DFT results

According to DFT (r2SCAN), Gd5ScTeO12 [P1] (remark: doubtful) has a hole effective mass (harmonic mean over directions) of 2.256 m₀.

At the hybrid DFT (HSE06) level, Ga4AlAs2N3 [P1] (remark: doubtful) shows a hole effective mass (harmonic mean over directions) of 1.359 m₀.

According to DFT (r2SCAN), RbGaSbH [P3m1] has a hole effective mass (harmonic mean over directions) of 0.135 m₀.

At the DFT-PBEsol level, Cs4Au2SbAs [Amm2] shows a hole effective mass (harmonic mean over directions) of 0.936 m₀, an arithmetic mean of the Voigt and Reuss shear moduli of 5.56 GPa, a VRH-averaged elastic modulus E of 14.98 GPa, a Hill-averaged Poisson ratio of 0.346 and an aggregate compressional wave velocity V_P of 1.956 km/s.

At the TASK level, MgHgS2 [R3m] shows a hole effective mass (harmonic mean over directions) of 0.474 m₀.

According to DFT-PBEsol, GaAl5P3As3 [P3m1] has a hole effective mass (harmonic mean over directions) of 0.260 m₀, an arithmetic mean of the Voigt and Reuss shear moduli of 41.97 GPa, a VRH-averaged elastic modulus E of 107.0 GPa, a C11 of 141.2 GPa and a C12 of 54.75 GPa.

According to r²SCAN+D4, Bi3SbTe4S2 [Pm] has a hole effective mass (harmonic mean over directions) of 0.193 m₀.

According to vdW-DF3-opt2, CsRbLi2Hg2Se4 [Cmm2] (remark: doubtful) has a hole effective mass (harmonic mean over directions) of 1.246 m₀.

According to rev-vdW-DF2, RbYSeTe [R3m] has a hole effective mass (harmonic mean over directions) of 0.376 m₀.

At the DFT (r2SCAN) level, Rb3CdH5 [I4/mcm] shows a hole effective mass (harmonic mean over directions) of 1.244 m₀.

According to DFT (r2SCAN), Ba2SrMn2O8 [R-3m] (remark: doubtful) has a hole effective mass (harmonic mean over directions) of 4.653 m₀.

According to DFT (r2SCAN), In2Ga5N7 [R3m] has a hole effective mass (harmonic mean over directions) of 0.431 m₀.

According to DFT (r2SCAN), ordered Cs0.75Rb0.25Au [Pm-3m] has a hole effective mass (harmonic mean over directions) of 0.563 m₀.

According to DFT-PBEsol, CsRhS2 [R-3m] has a hole effective mass (harmonic mean over directions) of 0.975 m₀, an arithmetic mean of the Voigt and Reuss shear moduli of 39.78 GPa, a VRH-averaged elastic modulus E of 100.9 GPa, a C11 of 150.8 GPa and a C12 of 45.90 GPa.

At the rev-vdW-DF2 level, GaBP2 [R3m] shows a hole effective mass (harmonic mean over directions) of 0.259 m₀, an arithmetic mean of the Voigt and Reuss shear moduli of 78.43 GPa, a VRH-averaged elastic modulus E of 188.6 GPa, a C11 of 203.7 GPa and a C12 of 48.23 GPa.

According to DFT-PBEsol, Cs2Sb2OTe3 [P1] has a hole effective mass (harmonic mean over directions) of 0.808 m₀, an arithmetic mean of the Voigt and Reuss shear moduli of 4.66 GPa, a VRH-averaged elastic modulus E of 12.35 GPa, a Hill-averaged Poisson ratio of 0.325 and an aggregate compressional wave velocity V_P of 1.907 km/s.